Computed values

According to DFT-r2SCAN, Mn interface diffusion at the Cu(111) ∥ α-Al<sub>2</sub>O<sub>3</sub>(0001) CSL interface (Al-terminated) (domain-matched at 13:4 surface unit cells, 13.9° twist, Al<sub>2</sub>O<sub>3</sub> carrying strains of -4.2% and -4.2%) (remark: this method missed its lab check; an idealized interface; the cell's two interfaces act on each other across the thin layer) has a substitutional Mn energy relative to the most stable Mn site there of 0.00 eV and an energy difference between the Mn interstitial or interstitialcy and the most stable state of Mn there of 0.69 eV.
According to RPBE+D4, Mn diffusion along the coincidence interface of Cu(111) with two sheets of 2H-MoS2 (domain-matched at 19:12 surface unit cells, 6.6° twist, MoS<sub>2</sub> carrying strains of -0.2% and -0.2%) (remark: the same calculation in r2SCAN missed its lab check; an idealized interface) has a substitutional Mn energy relative to the most stable Mn site there of 0.00 eV, an E(Mn_Cu + V_Cu pair) − E(most stable Mn state there) of 0.73 eV and an energy difference between the Mn interstitial or interstitialcy and the most stable state of Mn there of 1.03 eV.
According to DFT-r2SCAN, Mn diffusion along the Σ7 (321)[-111] symmetric tilt grain boundary in fcc Cu (remark: this method missed its lab check) has a substitutional Mn energy relative to the most stable Mn site there of 0.00 eV, an E(Mn_Cu + V_Cu pair) − E(most stable Mn state there) of 0.24 eV and an energy difference between the Mn interstitial or interstitialcy and the most stable state of Mn there of 0.46 eV.